{"formula": "Ca6N3IBr2", "sg": "P-3m1, no. 164", "xc": "DFT (r2SCAN)", "gap slope with pressure [meV/GPa]": -29.6, "calculated gap slope with log volume [eV]": 1.73, "calculated least direct gap slope with log volume [eV]": 1.56, "hydrostatic bulk modulus [GPa]": 58.6}